DFT results

amorphous Ga2O3, Ga atom (bonded to 5 O; 2.18 Å from the defect) at an O vacancy holding two H (charge +2; as one H on metal and a hydroxyl; the missing O was bonded to 3 Ga; nearest metals Ga at 1.8 Å, Ga at 1.9 Å, Ga at 2.2 Å, Ga at 2.8 Å and Ga at 2.9 Å) by HSE06 on r2SCAN geometries (remark: such values missed their lab check; a learned potential made the glass; the sign means little, as η is near 1) → NQCC C_Q for Ga-71 -10.4 MHz
amorphous InGaZnO4 with a low mass density of 4.75 g cm⁻³, Ga atom (neighbours O at 1.82, 1.86, 1.87 and 1.89 Å; nearest metal In at 2.96 Å; 2.83 Å from the defect) at interstitial H (charge +1; as a hydroxyl; nearest metals In at 2.6 Å, In at 2.6 Å, Ga at 2.8 Å, Zn at 3.4 Å and In at 3.5 Å) by r2SCAN (remark: such values missed their lab check; a learned potential made the glass) → NQCC C_Q for Ga-71 -20.3 MHz, EFG asymmetry parameter η 0.80
amorphous Ga-Zn oxide (Ga:Zn = 1:1), Ga atom (neighbours O at 1.83, 1.85 and 1.91 Å; H at 1.56 Å; nearest metal Zn at 2.85 Å; 1.56 Å from the defect) at interstitial H (charge -1; as H on metal; nearest metals Ga at 1.6 Å, Zn at 2.4 Å, Ga at 3.0 Å, Ga at 3.2 Å and Zn at 3.3 Å) by HSE06 on r2SCAN geometries (remark: such values missed their lab check; a learned potential made the glass; usually not the lowest form at this charge) → NQCC C_Q for Ga-71 -21.6 MHz, EFG asymmetry parameter η 0.88